DFT results

K₂TiS₃ (space group Cmcm) by r2SCAN -> formation energy -1.60 eV per atom
Nd3Pt3Sb4 (space group I-43d) by r2SCAN+rVV10 -> formation energy -1.15 eV per atom